First-principles data

According to DFT-PBEsol, willemite-II Si3N4 [I-43d] (remark: doubtful: it includes the strain energy of another functional's geometry) has a total-energy difference E − E_P31c of 83.89 meV per atom. At the DFT-PBEsol level, β-Ge3N4 [P63/m] (started as P63) shows a total-energy difference E − E_P31c of 1.94 meV per atom.